SiO2(101) (α-cristobalite, 4.9 single silanols/nm²), reaction Zn-O-H* + AlMe3 → Zn-O-AlMe2* + CH4 (next cycle's ligand exchange; following O-H* + ZnMe2 → O-ZnMe* + CH4 and then O-ZnMe* + H2O → O-Zn(OH)* + CH4; the grafted Zn is bonded to one O and one OH of the surface), 1.63 nm² cell by rev-vdW-DF2//r²SCAN+rVV10 (remark: r2SCAN+rVV10 missed its lab check on barriers) → activation energy Ea measured from the adsorbed state 1.09 eV, barrier height measured from the separated reactants -0.56 eV, reverse barrier from the adsorbed products 1.34 eV
the gas-phase protolysis RhCl3 + CH3SH → Rh(CH3S)Cl2 + HCl by collision theory for hard spheres 5 Å across (remark: not checked against measurements; no saddle was found, and the real rate may be far lower; needs a change of spin, so may be far slower) → upper-bound log10 k_inf (singlet pathway, T = 100 °C, k_inf in cm3 molecule-1 s-1) -9.5, upper-bound log10 k_inf (singlet pathway, T = 200 °C, k_inf in cm3 molecule-1 s-1) -9.4, upper-bound log10 k_inf (singlet pathway, T = 300 °C, k_inf in cm3 molecule-1 s-1) -9.4, upper-bound log10 k_inf (singlet pathway, T = 400 °C, k_inf in cm3 molecule-1 s-1) -9.3
an As vacancy near the interface of HfO2 on Ga-terminated GaAs(001), 1.8 Å into the GaAs from interface 1, the upper cation-terminated (001) face of GaAs against HfO2, at a site bonded to 4 Ga by TASK (remark: one site in one model; the same calculation in HSE06 missed its lab check) → E(+1/0) − EV, with EV of GaAs 0.57 eV, E(0/-1) − EV, with EV of GaAs 0.89 eV
the aqueous cleavage of the Si-Si bond of Si(OH)3-SiH2PH2 (a cluster model of phosphorus-doped silicon) by water, 3 further explicit waters, in pure water, associative path by PBE0-D3(BJ)/SMD//B3LYP-D4 (remark: this method missed its lab check) → relative Gibbs energy of the pre-reactive complex (25 °C, separated reactants as zero) 7.4 kJ/mol, relative free energy ΔG of the adduct IM1 at 25 °C (separated reactants taken as zero) 56.1 kJ/mol, Gibbs energy ΔG of the second TS (silicon–silicon bond cleavage and hydrogen transfer) relative to the separate reactants at 25 °C 91.8 kJ/mol, relative free energy of the bond-cleaved second intermediate bearing a new group on its center (25 °C, sum of isolated reactants set to zero) 61.7 kJ/mol, ΔGPC relative to isolated reactants (T = 25 °C) -80.6 kJ/mol
wurtzite GaN (P63mc), B on Ga's site next to Li on Ga's site, charge -1, C1 symmetry, local vibrational mode: the 2nd highest of 9 by r2SCAN meta-GGA (remark: may lie within the host's longitudinal optical band) → change in harmonic wavenumber when the defect's boron-11 atom is replaced by boron-10 14.7 cm-1
hydroxylated monoclinic HfO2(001), with 7.6 bridging OH per nm², etch step *Hf + *OH + HF(g) + HF(g) → *Hf-F + HF(g) + H2O(g) (HF turning OH into H2O, with a second HF as the proton's relay), 1.06 nm² cell by RPBE//r²SCAN+rVV10 (remark: not checked against measurements; a better way to the gas may need less) → E_des of both gaseous products 0.73 eV
adsorbate-free buckled-dimer Si(100)-p(2×2) surface, one impact of a neutral 50 eV Kr atom, incident along the normal, aimed at a point 0.1 Å from the highest Si atom, on a line that passes 0.10 Å from Si at the top and 1.82 Å from Si 1.4 Å below the top, slab at 0 K, depths below the host's highest atom, negative above it by r²SCAN molecular dynamics (remark: one trajectory, not a mean) → ΔE_pot at 1.2 fs 0.01 eV, ΔE_pot at 7.3 fs 0.20 eV, ΔE_pot at 13.4 fs 1.10 eV, ΔE_pot at 19.5 fs 3.60 eV, ΔE_pot at 26.2 fs 11.79 eV, ΔE_pot at 27.6 fs 11.98 eV
4H-SiC (P63mc), P on Si's site next to Ti on Si's site, 4H polytype, charge 0, spin 1/2, on the quasi-cubic site of Si and the quasi-cubic site of Si, about C1 symmetry, nucleus: Si with 4 C at 1.85 to 1.91 Å, 3.17 Å from the atom with the most spin by HSE06 hybrid DFT (remark: the isotropic part lacks core polarization) → Fermi-contact hyperfine coupling a for silicon-29 -29.5 MHz, ²⁹Si anisotropic hyperfine parameter b (with A∥ = a + 2b) -1.18 MHz
pristine Mo(110) after an uptake of 4.8 F atoms nm⁻², recoil ejection of MoF2 from the surface, kick along the outward normal to the group MoF2 as a whole with ligands that it shared with its neighbours, which has 10 Mo-Mo and 4 F-Mo bonds to the surface and whose Mo lies 1.37 Å below the highest atom, 0.84 nm² cell at 0 K, one trajectory after a recoil of 10.04 eV by r²SCAN molecular dynamics → maximum atomic displacement in the slab as the MoF2 clears the surface 0.21 Å
single phosphorus adatom supported on monolayer HfS2 in the 1T phase by rev-vdW-DF2 (remark: the same calculation in r2SCAN+rVV10 missed its lab check on barriers) → Ed (hopping, easiest direction) 0.297 eV
amorphous In-Ga-Zn oxide (In:Ga:Zn = 1:2:1), O atom (bonded to 2 In, 1 Ga and 1 Zn; 3.41 Å from the defect) at interstitial H (charge -1; as a hydroxyl; nearest metals Zn at 2.2 Å, Ga at 2.2 Å, In at 2.7 Å, Zn at 2.8 Å and Ga at 3.1 Å) by LAK on r²SCAN geometries (remark: such values missed their lab check; a learned potential made the glass; metals trap two of the electrons, and in HSE06 such forms are almost never as stable as charge +1) → oxygen-17 quadrupolar coupling C_Q -0.68 MHz
H* + MoF2* → HF* + MoF* on Si-terminated Mo5Si3(110) by harmonic transition-state theory on RPBE//rev-vdW-DF2 (remark: the saddle is only one stage's, and another may be higher; DFT didn't follow the whole path) → lg(kf/s⁻¹) at 200 °C, site-normalised, unit coverages 2.0, lg(kf/s⁻¹) at 300 °C, site-normalised, unit coverages 4.0, lg(kf/s⁻¹) at 400 °C, site-normalised, unit coverages 5.4, common logarithm of the rate constant of the back reaction in s⁻¹ per site, at 300 °C and unit coverages 8.6
bcc W Σ9 (114)[1-10] symmetrical tilt grain boundary containing F, interstitial, 4.69 solute atoms per nm² by PBEsol + Landauer transport (remark: the same calculation in r2SCAN missed its lab check on pure metals' clean boundaries; the solute changed the boundary's structure; may not be converged) → solute-induced increase in specific grain boundary resistance 0.39 fΩ m², ASR (area-specific resistance) 1.62 fΩ m², mean electron reflection probability 60.6 %, conductance per area from the Landauer formula 0.3742 ×10¹⁵ S/m²
clean Pt(111) surface, surface Pt atom (bonded to 9 Pt, and to Cl and Mo of the adsorbate; 0.1 Å above the adsorbate-free surface's top heavy atom) beside intact adsorbed MoO2Cl2, coverage 0.94 per nm² by RPBE ΔSCF on r²SCAN+rVV10 geometries (remark: its lab check passed, but had no case like this; partly dissociated, with a bond stretched by over 18%) → EB(Pt 4f7/2) (EF = 0, calibrated to one experimental line) 70.92 eV, ΔEB(Pt 4f7/2) relative to the substrate line -0.14 eV
non-crystalline WO3, reaction W-O + HCl → W-Cl + H-O of one molecule with one W-O bond, at one 1.76 Å bond picked for a low product, with the attacked W bonded to 5 O, and the leaving O to 2 W at an angle of 126° to the bond by PBE0-D3(BJ) on r²SCAN+rVV10 geometries (remark: the same calculation in r2SCAN+rVV10 missed its lab check on reaction energies; a learned potential made the glass; its cells are open ones, with large voids; the search is unsure in glasses with a metal; the molecule splits at another bond first) → net reaction energy E_rxn (reference: molecule in vacuum and empty glass matrix, negative values favorable) -0.96 eV
IGZO (P2/m, no. 10), W_In-v_Zn pair, Ga and Zn ordered in rows, charge 0, spin 1/2, on the In site with 6 O at a mean 2.19 Å, about C1 symmetry, nucleus: O with 1 Ga at 1.92 Å, 2 In at 2.16 to 2.19 Å and 1 W at 2.60 Å, 2.6 Å from the atom with the most spin by HSE06 hybrid DFT (remark: sensitive to the k-mesh; rough, as it's sensitive to the k-mesh) → ¹⁷O A-tensor eigenvalue of smallest magnitude -15.4 MHz, ¹⁷O A-tensor eigenvalue of intermediate magnitude -15.8 MHz, ¹⁷O principal hyperfine coupling constant (largest in magnitude) -19.9 MHz, core-polarisation term of the isotropic ¹⁷O HFCC 0.43 MHz